DFT results

Mo4RuNb3 (P4/mmm) by MACE-MPA-0 (machine-learned potential) (remark: without LO-TO splitting) → ω_max(Γ) 247 1/cm
FeCo4Si (C2/m) by MACE-MPA-0 (machine-learned potential) (remark: without LO-TO splitting) → ω_max(Γ) 310 1/cm
Na3NO3Se (R3c) by MACE-MPA-0 (machine-learned potential) (remark: without LO-TO splitting) → ω_max(Γ) 880 1/cm
Ga3NiMn2 (P4/mmm) by MACE-MPA-0 (machine-learned potential) (remark: without LO-TO splitting) → ω_max(Γ) 201 1/cm
Pb3Ge2Sn (I-4m2) by DFT-PBEsol (remark: without LO-TO splitting) → ω_max(Γ) 199 1/cm
NiTaTiSi3 (Amm2) by MACE-MPA-0 (machine-learned potential) (remark: without LO-TO splitting) → ω_max(Γ) 419 1/cm
ZnLi2SiTe4 (P1) by SevenNet-0 (machine-learned potential) (remark: without LO-TO splitting) → ω_max(Γ) 344 1/cm
SnIn2NiO6 (R3) by SevenNet-l3i5 (machine-learned potential) (remark: without LO-TO splitting) → ω_max(Γ) 576 1/cm
CrS2, sheet by DFT-r2SCAN (remark: not the ground state; without LO-TO splitting) → ω_max(Γ) 313 1/cm
Co2LaGe2 (I4/mmm) by DFT-PBEsol (remark: without LO-TO splitting) → ω_max(Γ) 287 1/cm
SnCuRuSc (F-43m) by PET-OMat-S (machine-learned potential) (remark: without LO-TO splitting) → ω_max(Γ) 227 1/cm
CuLaSb (P6_3/mmc) by PET-MAD-S 1.6 (machine-learned potential) (remark: without LO-TO splitting) → ω_max(Γ) 156 1/cm